Computed values

crystal	case	method	remark	mean Br-Cu ICOHP (added Br bonded to 3 Cu, in an hcp hollow) [eV]	mean Br-Cu bond order ICOBI (added Br bonded to 3 Cu, in an hcp hollow)
Br/Cu(111) with 4.6 Br atoms nm⁻² adsorbed on the originally clean surface	cell area 0.66 nm²	r2SCAN+rVV10	from a provisional projection	-1.16	0.17